SnZnCu2S3Se [P1] was studied in hybrid DFT (HSE06), where its calculated largest eigenvalue gap in the neighborhood of the Fermi level equals 1.285 eV and its calculated gap between the highest occupied and lowest unoccupied levels equals 1.285 eV.
Al6P2As3Sb [Pm] was studied in hybrid DFT (HSE06), where its calculated largest eigenvalue gap in the neighborhood of the Fermi level equals 1.299 eV and its calculated gap between the highest occupied and lowest unoccupied levels equals 1.299 eV.
Within r2SCAN+SOC, the (100) facet of Ag3AuBa3 [C2/m] (film thickness 11.2 Å) is found to have an average DOS within approximately ±0.2 eV of the Fermi level of 0.613 states/eV per atom.
Within PET-OMAD-S (machine-learned potential), Ru5GeSi4 [P4/mmm] is found to have a cell volume per atom of 12.5 Å³ per atom.
Within HSEsol, a neutral O vacancy (site 4 of 5) in OsBa2HO6 [Cm] (30-atom host supercell) (remark: not the ground state) is found to have a calculated gap between the highest occupied and lowest unoccupied levels of 1.186 eV, a net magnetic moment of the simulation cell (spin only) of 5 Bohr magnetons and a maximum site-projected spin moment of 1.232 Bohr magnetons.
Al3CuInMg2Ge2 [Amm2] was studied in r2SCAN+SOC, where its calculated band gap equals 0.00 eV.
The (100) facet of RuMnCaSi2 [I-4m2] (film thickness 7.9 Å) was studied in DFT (r2SCAN), where its mean nearest-neighbour distance equals 2.520 Å, its slab thickness d between the centres of the outermost atoms equals 6.255 Å and its smallest interatomic separation equals 2.354 Å.
Within HSE06+D3(BJ), AlGaSe3 [C2/m] is found to have a calculated minimum direct band gap of 2.417 eV and a directionally averaged hole effective mass (harmonic mean) of 1.095 m_0.